Simulation summary

beta-silicon nitride (P6$_{3}$/m), $\mathrm{O_{N}}$–$\mathrm{C_{Si}}$ complex, charge -2, spin 1/2, on the N site with 3 Si at a mean 1.74 Å, about C1 symmetry, nucleus: N with 1 C at 1.46 Å and 2 Si at 1.74 Å, 1.46 Å from the atom with the most spin by HSE06 → isotropic part of the nitrogen-14 hyperfine tensor -2.74 MHz, ¹⁴N anisotropic hyperfine constant b (A∥ = a + 2b) 3.84 MHz, e²Qq/h (¹⁴N) -3.08 MHz, asymmetry parameter of the electric-field-gradient (EFG) tensor 0.73, ∫(ρ↑ − ρ↓) dV over the atom's Voronoi cell 0.076 electrons, spin-up minus spin-down s occupation in the atom's PAW sphere -0.001 electrons
Si0.5Ge0.5(100)-(2×1), with one H on each dimer atom, after adsorbing 2.4 HF per nm², removal of one surface atom as SiF3(g), 1.23 nm² cell by RPBE//r²SCAN+rVV10 (remark: not checked against measurements; a rebuilt layer, which a real surface needn't reach; an upper bound; one random arrangement of the alloy) → energy cost of removal at the easiest site found, with any ligands abstracted from the surface 2.55 eV
fluorinated α-Al2O3(0001), with 15.3 F per nm², reaction Al* + 3 F* + HCOOH(g) → Al vacancy + AlF2(HCOO)(g) + HF(g) at a top Al atom (originally bonded to 3 O and 3 F), 1.37 nm² cell by rev-vdW-DF2//r²SCAN+rVV10 (remark: r2SCAN+rVV10 missed its lab check on which materials etch) → overall reaction energy, normalized per atom removed 3.75 eV
the gas-phase ion-pair formation e⁻ + SbPhCl2 → SbPhCl⁺ + Cl⁻ + e⁻ by PBE0-D3(BJ)//ωB97X-D3(BJ) (remark: not checked against measurements) → 0 K thermochemical limit for the reaction 7.21 eV